Computed values

[DFT-HSE06] KN3 (potassium azide) (R-3m): computed Eg^dir = 5.658 eV
[PET-OMat-S (machine-learned potential)] hcp titanium, sheared by +4.5% between the [11-20] and [1-100] axes: lowest zone-centre optic mode frequency (negative when imaginary) = 114.6 cm^-1